DFT results

| crystal | system | functional | remark | harmonic vibrational frequency [1/cm] |
|---|---|---|---|---|
| α-cristobalite SiO2(101) slab bearing 4.9 single silanols (≡Si-OH) per square nanometer of surface | band of the twist of CH2 bonded to C and Mo (mixed with the rock of CH3 bonded to C; one mode per cell) at the reacting site after the step O-MoCl4* + BEt3 → O-MoEtCl3* + BEt2Cl (earlier: MoCl5 binds at O-H and loses Cl as HCl), cell area 1.6 nm² | rev-vdW-DF2 | such values missed their lab check in r2SCAN+rVV10; the product may have lower forms | 858 |